reaction Ru(Me-amd)2(CO)2* → Ru(CH3NC(CH3)NCH2)(Me-amd)(CO)2* + H* on Ru(0001) precovered with 13.2 Al per nm², 1.59 nm² cell, Me-amd: N,N'-dimethylacetamidinate by harmonic transition-state theory on RPBE//rev-vdW-DF2 (remark: the barrier may be too high, as the path starts above the reactants' lowest state; the surface itself rearranges; the layer rearranges into a higher form than its reference, and a lower one may exist; the search may have missed a lower arrangement of the layer; may be too fast, as any rise to the separated fragments isn't counted) => log10 of the reaction probability per gas-surface collision at 300 °C -32.8
dissociation of adsorbed O2 into 2 O adatoms on Rh(211) with CH2CHCH2 preadsorbed at 2.8 nm⁻², 1.07 nm² surface supercell by harmonic transition-state theory on rev-vdW-DF2 (remark: this method missed its lab check on clean surfaces' barriers; any barrier to entering the layer is left out) => log10 of the reactive sticking coefficient at 300 °C, neglecting site blocking by the layer 0.0
reaction Ir(C2H4)2(acac)* → Ir(C2H4)(acac)* + C2H4* on Ir(211) precovered with 5.5 H per nm², 1.82 nm² cell, acac: acetylacetonate by harmonic transition-state theory on RPBE//rev-vdW-DF2 (remark: DFT didn't follow the whole path; may be too fast, as any rise to the separated fragments isn't counted) => log10 of the reactive sticking coefficient at 300 °C, neglecting site blocking by the layer -14.0
dissociation of adsorbed N2H4 into adsorbed NH2NH and H on C6H6-precovered Mo(321) (1.2 C6H6 per nm²), 1.67 nm² surface supercell by harmonic transition-state theory on r²SCAN+rVV10//rev-vdW-DF2 (remark: the same calculation in rev-vdW-DF2 missed its lab check on clean surfaces' barriers; any barrier to entering the layer is left out) => log10 of the reactive sticking coefficient at 300 °C, neglecting site blocking by the layer 0.0